- Li3TmSc2Se6 (C2/m): HSE06 hybrid DFT (remark: 4f levels left out) computed minimum direct energy gap 2.78 eV